1. PdS [P63/mmc]: GGA-PBEsol formation energy -0.26 eV per atom [lab value: PdS (P42/m): formation enthalpy = -75 kJ/mol]
2. hafnium germanate [P4̄m2]: GGA-PBEsol formation energy -2.40 eV per atom
3. tantalum carbide [P6₃/mmc], starting from the NiAs-type structure: DFT-LDA formation energy -0.30 eV per atom [lab value: TaC (Fm-3m): formation enthalpy = -146.5 kJ/mol, or -0.7592 eV/atom (298 K)]
4. Hf₂VRu [P4/mmm]: MACE-MPA-0 (machine-learned potential) formation energy -0.33 eV per atom